HSE06+D3 gives MoSi2-type Al₂Os a cell volume per atom of 13.2 Å³/atom.
r²SCAN gives GeN₄SiZn₂ [Pmn2₁] a cell volume per atom of 10.8 Å³/atom.
LDA predicts that Al₃Ir [P6₃/mmc] has a cell volume per atom of 14.9 Å³/atom.
r²SCAN+rVV10 predicts that In₄PtSr [Cmcm] has a cell volume per atom of 24.2 Å³/atom.